tetragonal InNi$_2$La$_2$ (P4/mbm), neutral indium vacancy (V$_\text{In}$), supercell of 30 atoms by DFT-r2SCAN → DOS near E$_F$ (about ±0.4 eV) 0.698 states/eV per atom
TaWSe2Te2 (P3m1), P substituting for Te (next to 3 Ta), 1 in 8 by DFT (LDA) (remark: doubtful: the average over energy may be far from the value at the Fermi level itself, and can even change the other way) → DOS near E$_F$ (about ±0.4 eV) 0.406 states/eV per atom
cubic GaAg$_3$ (Pm$\bar{3}$m) by r²SCAN+D4 (remark: doubtful) → DOS near E$_F$ (about ±0.4 eV) 0.340 states/eV per atom
tetragonal Al$_2$Au$_2$Th (P4/nmm), lanthanum incorporated on the thorium sublattice (La$_\text{Th}$), 25% La substitution by DFT-r2SCAN (remark: doubtful) → DOS near E$_F$ (about ±0.4 eV) 0.393 states/eV per atom